Compound; Space group; Case; Functional; Remark; Result
product complex in the NiCl + GeH3Cl abstraction channel of the gas-phase NiCl2 + GeH3 reaction; -; doublet; PW6B95-D3(BJ)//ωB97X-D3(BJ); not checked against measurements; enthalpy at 298 K relative to the separated reactants -165.4 kJ/mol
WSe2; -; recoiling W atom, 2H polytype, bonded to 6 Se, 150-atom cell at 0 K, at r2SCAN+rVV10's lattice, kicked about 3° off the line of one of its bonds, towards that neighbour, 3° from pointing at a bonded neighbour, 131° from the c axis, on a line that passes 0.1 Å from the Se atom 2.5 Å ahead, one trajectory after a recoil of 17.2 eV; r2SCAN molecular dynamics; -; "potential energy over the perfect crystal's (at 92.72 fs) 14.18 eV; potential energy over the perfect crystal's (at 141.89 fs) 14.67 eV; potential energy over the perfect crystal's (at 209.39 fs) 13.69 eV; potential energy over the perfect crystal's (at 314.12 fs) 10.26 eV; potential energy over the perfect crystal's (at 469.79 fs) 11.44 eV; potential energy over the perfect crystal's (at 709.79 fs) 9.92 eV"
fluorinated (-111)-oriented slab of monoclinic HfO2 with 18.3 × 10¹⁴ fluorine atoms per cm²; -; etch step HBr(g) → Br (on 1 Hf) + H (on 1 O), with the surface's Hf-F and Hf-F formed, and O-Hf and Hf-F parted (HBr splitting its H-Br bond, starting over Hf and O), 1.31 nm² cell; r2SCAN+rVV10; the surface is metastable, as it has a lower form; "zero-point correction to the adsorption energy before reaction 0.04 eV; zero-point correction to the reaction energy (from the separated reactants to the product) 0.13 eV"
(101) face of α-cristobalite SiO2 carrying 4.9 NH2 per nm²; -; "etch step (*O)2Si(OH)2 + H2O(g) → (*O)Si(OH)3 + *OH (H2O breaking the Si-O back bond; once the site has reacted with 1 H2O), 1.63 nm² cell"; rev-vdW-DF2//r2SCAN+rVV10; "not checked against measurements; the surface is metastable, as it has a lower form"; "adsorption energy before reaction (negative if bound) -0.48 eV; reaction energy (from the separated reactants to the product) 0.13 eV; reaction energy (from the separated reactants to the product, at the best site found) -0.28 eV"
AlN; -; (H_i + Sc_Al) complex, in its lowest form at each charge; DD-r2SCAN; not checked against measurements; "relaxation volume (charge -1, Fermi level at the valence band top) 10.8 Å³; relaxation volume (charge -1, Fermi level at the conduction band bottom) 3.7 Å³; slope of the formation energy with tensile biaxial strain in the (001) plane (charge -1, Fermi level at the valence band top) -319 meV/%; slope of the formation energy with tensile strain under uniaxial stress along [100] (charge -1, Fermi level at the valence band top, minimum over orientations) -123 meV/%; slope of the formation energy with tensile strain under uniaxial stress along [100] (charge -1, Fermi level at the valence band top, maximum over orientations) -95 meV/%"
HfZrO4; Pc; Ta on Hf's site next to Y on Zr's site, polar orthorhombic phase, Hf and Zr in alternate (001) planes, charge -1, spin 1/2, about C1 symmetry, nucleus: Zr with 7 O at 2.05 to 2.25 Å, 3.46 Å from the atom with the most spin; DD-PBE0 on HSE06 geometries; "not checked against measurements; the sign means little, as η is near 1"; quadrupole coupling eQVzz/h of ⁹¹Zr -14.6 MHz
TiN(111), with a full layer of NH in the places of the next N; -; "reaction N-TiCl3* + N2H4 → N-TiCl2(NHNH2)* + HCl (co-reactant's ligand exchange; following N-H* + TiCl4 → N-TiCl3* + HCl; the grafted Ti is bonded to one N and two NH of the surface), 0.93 nm² cell"; transition-state theory on r2SCAN+rVV10; "this method missed its lab check on barriers; the products lie above the transition state"; log10 of the rate constant of crossing the barrier in s⁻¹ (from the adsorbed state, 400 °C) 2.1
dissociation step *CHCH(CH)O → *CHCHO + *CH on the (100) facet of Ir; -; -; harmonic transition-state theory on RPBE//rev-vdW-DF2; -; "log10 of the forward rate constant in s⁻¹ (200 °C) 8.2; log10 of the forward rate constant in s⁻¹ (300 °C) 9.2; log10 of the forward rate constant in s⁻¹ (400 °C) 9.9; log10 of the backward rate constant in s⁻¹ (300 °C, per site at unit coverages) -1.9"
ScAl7N8; Cm; Ir_Sc center, an ordered alloy; DD-RSH-CAM; "spin-orbit coupling matters here, and is left out; less sure for a partly filled d or f shell"; "transition level above valence band (+2/+1) 2.31 eV; transition level below conduction band (+2/+1) 3.69 eV; transition level above valence band (+1/0) 3.00 eV; transition level below conduction band (+1/0) 3.00 eV; transition level above valence band (0/-1) 3.70 eV; transition level below conduction band (0/-1) 2.31 eV"
near-interface V_Ga at SiO2/GaN(1-100); -; 1.5 Å into the GaN from interface 2, at a site bonded to 4 N; DFT-HSE06; one site in one model; "net spin moment (charge state -3) 0.00 μB; shortest distance across the vacancy, N-N (charge state -3) 3.60 Å"
interstitial hydrogen near the interface of a HfO2/SiO2 stack on Si0.75Ge0.25(001) strained to the Si lattice; -; 3.7 Å into the Si0.75Ge0.25 from interface 1, the upper (001) face of Si0.75Ge0.25 against SiO2, bonded to 2 Si at charge +1, bonded to 1 Si at charge -1; TASK; "one site in one model; shallow levels aren't counted"; "stable charge with the Fermi level at the VBM of Si0.75Ge0.25 1 e; stable charge with the Fermi level at the CBM of Si0.75Ge0.25 -1 e"
CHCHCHCH(ads) → CHCHCH(ads) + CH(ads) on Ni2Al3(10-11) with Al termination; -; -; rev-vdW-DF2; not checked against measurements; reaction energy (each species adsorbed separately) -1.38 eV
hexagonal La2O3; P-3m1; Cu on La's site, net spin 1 μB at charge +1 and 0 μB at charge 0; HISS; "it has rearranged away from the named sites; the same atoms are lower as another defect"; "mass-weighted displacement ΔQ between the charge states (+1/0) 3.73 amu^½ Å; largest displacement of an atom between the charge states (+1/0) 0.21 Å"
4H-SiC; P63mc; (Mg_Si + As_Si) complex, 4H polytype, charge -1, C1 symmetry, atom: the defect's Mg, with 4 C as neighbours; DFT-r2SCAN; the structure may be metastable in r2SCAN; "single-atom (Einstein) wavenumber (stiffest axis, with all other atoms held) 420 cm-1; single-atom (Einstein) wavenumber (middle axis, with all other atoms held) 408 cm-1; single-atom (Einstein) wavenumber (softest axis, with all other atoms held) 391 cm-1"
amorphous oxide of In and Zn in the atomic ratio 1:5; -; "Zn atom (bonded to 4 O; 2.02 Å from the defect) at an O vacancy holding one H (charge +1; as H on metal; the missing O was bonded to 2 In and 2 Zn; nearest metals Zn at 2.0 Å, Zn at 2.0 Å, In at 2.2 Å, In at 2.9 Å and Zn at 3.2 Å)"; LAK on r2SCAN geometries; "such values missed their lab check; a learned potential made the glass"; quadrupole coupling C_Q of ⁶⁷Zn 32.4 MHz
a free-standing (001) film of 6 cation layers cut from monoclinic (P21/c) HfO2; -; 2×1 cell, bare, doped with 2 Sc for Hf and 1 O vacancy per 53 Å² cell, dopants in the second cation layer; r2SCAN on r2SCAN+rVV10 geometries; not checked against measurements; "solution energy (taking up bixbyite Sc2O3 and giving off monoclinic HfO2) 0.664 eV per Sc; change on doping in the vacuum-level step (face near the dopants minus far face) -0.42 eV"
Ge; -; Al_Ge center, at the measured lattice, charge -1, Td symmetry; DFT-PBEsol; -; mean distance from Al to 4 Ge neighbours (for the defect's Al, 64-site cell, one k-point) 2.440 Å
single Co adatom on Cu(111) with Ti in a quarter of its top layer; -; -; r2SCAN+rVV10; "functionals disagree on its spin; the added element's arrangement is assumed"; "distance to the nearest Ti atom (at the easiest hop's saddle) 2.14 Å; height above the clean surface's outermost atom (at the easiest hop's saddle) 1.54 Å; Bader charge (at the easiest hop's saddle) -0.11 e; magnitude of its Hirshfeld spin moment (at the easiest hop's saddle) 1.68 μB"
Ru2Al3; I4/mmm; Pd migration by the vacancy mechanism, on Ru's site, paired with a vacancy of Ru; PBEsol on r2SCAN geometries; "the same calculation in r2SCAN missed its lab check; an upper bound"; activation energy of diffusion at a fixed vacancy concentration 3.15 eV
a-InGaZnO (In:Ga:Zn = 2:1:3); -; "O atom (bonded to 1 In, 1 Ga and 2 Zn; 3.50 Å from the defect) at two interstitial H from a split H2 (charge 0; as one H on metal and a hydroxyl; the metals nearest to either H are Zn at 1.7 Å, Zn at 1.8 Å, Zn at 2.2 Å, In at 2.6 Å and In at 2.8 Å)"; HSE06 on r2SCAN geometries; "such values missed their lab check; a learned potential made the glass; the sign means little, as η is near 1"; quadrupole coupling C_Q of ¹⁷O -2.12 MHz
GaP; -; Au_Ga center; r2SCAN with HSE06 band edges; -; "highest stable charge 0.00 e; lowest stable charge -2 e"
Si3N4; P31c; α-Si3N4-type structure, in tension along [10-10], other stresses relaxed; DFT-PBEsol; -; "true tensile stress (at 15% tensile strain) 47.6 GPa; true tensile stress (at 17.5% tensile strain) 52.4 GPa; true tensile stress (at 17.9% tensile strain) 52.5 GPa; true tensile stress (at 18.3% tensile strain) 52.6 GPa; true tensile stress (at 18.8% tensile strain) 52.3 GPa; true tensile stress (at 19.4% tensile strain) 51.6 GPa"
V2N; P-31m; calcium diffusion by exchange with a vacancy, on V's site, paired with a vacancy of V; DFT-r2SCAN; -; "Bader charge of Ca (at the transition state) 1.17 e; magnetic moment of Ca (at the transition state) 0 μB; relaxation volume (at the transition state) 6.9 Å³; shortest Ca-N distance (at the transition state) 2.16 Å; shortest Ca-V distance (at the transition state) 2.80 Å"
4H-SiC (P63mc) with Ti on 6.25% of the C sites (3.0×10²¹ cm⁻³); -; periodic array of neutral dopants, site beside 4 Si (quasi-cubic), at the undoped r2SCAN lattice, site symmetry m, no spin-orbit coupling; HSE06 on r2SCAN geometries; "not checked against measurements; the structure may be peculiar to so small a cell"; "calculated mean energy of the lowest impurity band in the gap (above the valence band edge) 0.91 eV; calculated bottom of the lowest impurity band in the gap (above the valence band edge) 0.69 eV; calculated top of the lowest impurity band in the gap (above the valence band edge) 1.20 eV; filling of the lowest impurity band in the gap 100 %; share on Ti of the lowest impurity band in the gap 37 %; share on Ti's neighbors of the lowest impurity band in the gap 32 %"
NiSi; Pnma; C–C complex, with each C sitting off-centre in its own Ni vacancy,, MnP type structure, 96-site supercell, 5.11 Å apart, on lattice sites 4.08 Å apart, sharing no host neighbours, each C beside 4 Si and 1 Ni; DFT-r2SCAN; -; displacement of C off the lattice site (the higher of its 2 distinct values) 0.91 Å
GaAl7N8; Cm; Pd_i center, an ordered alloy; DFT-r2SCAN; -; distance from the Pd atom to its nearest neighbour, N (charge -2) 2.02 Å
O vacancy with 2 N in place of 2 O beside it near the interface of amorphous SiO2 on amorphous InGaZnO4; -; 0.8 Å into the amorphous InGaZnO4 from interface 1; TASK; "one site in one model; a metastable level in HSE06; involves a charge at which two N have bonded as N2 or its anion; includes a wider rearrangement of the stack; an unsure charge correction; its depth differs with its charge; the same calculation in HSE06 missed its lab check"; transition level above valence band of amorphous InGaZnO4 (+2/+1) 0.05 eV
reaction Co(tmeda)Cl* + AlH3Cl* → CoH(tmeda)Cl* + AlH2Cl* on Al/Co-terminated CoAl(110); -; tmeda: tetramethylethylenediamine; r2SCAN+rVV10//rev-vdW-DF2; "this method puts whole depositions too far uphill; the energy of spin polarization is rev-vdW-DF2's; the program warned about an electronic state; the slab's lower magnetic state isn't used"; reaction energy (each species adsorbed separately) -0.94 eV
amorphous oxide of In and Ga in the atomic ratio 1:2; -; "H atom (neighbours Ga at 1.63 Å (which has 3 O), In at 2.22 Å (4 O), In at 2.31 Å (5 O); nearest O at 2.68 and 2.71 Å) at an O vacancy holding one H (charge +1; as H on metal; the missing O was bonded to 2 In and 2 Ga; nearest metals Ga at 1.9 Å, In at 2.1 Å, In at 2.3 Å, Ga at 2.5 Å and Ga at 3.7 Å)"; LAK on r2SCAN geometries; "such values missed their lab check, which had only other elements; a learned potential made the glass; the structure isn't a minimum in HSE06"; "quadrupole coupling C_Q of ²H 0.066 MHz; field-gradient asymmetry η 0.33"
gaseous AlMe2(hmds)⁻; -; doublet, anion of: (bis(trimethylsilyl)amido)dimethylaluminium; ωB97X-D3(BJ); the ion is at best metastable; "Al-C distance (center to ligand) 2.010 Å; Al-N distance 1.917 Å; C-Al-C angle 113 degrees; smallest C-Al-N angle 109 degrees; largest C-Al-N angle 112 degrees"
amorphous oxide of In and Zn in the atomic ratio 1:2; -; "Zn atom (bonded to 4 O; to 5 O without the defect; 2.49 Å from the defect) at interstitial H (charge +1; as a hydroxyl; nearest metals Zn at 2.3 Å, Zn at 2.5 Å, Zn at 2.5 Å, In at 2.6 Å and Zn at 2.7 Å)"; HSE06 on r2SCAN geometries; "such values missed their lab check; a learned potential made the glass"; quadrupole coupling C_Q of ⁶⁷Zn 22.9 MHz
ZnInGaO4; R3m; Ba_In center, ordered model, charge -1, no free-carrier scattering, 1e20 defects/cm³, 300 K, relaxation-time approximation; r2SCAN + T-matrix and Boltzmann transport; "this method missed its lab check on dopants that give free carriers; the defect's scattering is probably a little low; the real, disordered material conducts heat much less well"; "phonon frequency (below which 50% of the heat is carried) 1.7 THz; phonon mean free path (below which 50% of the heat is carried) 170 nm"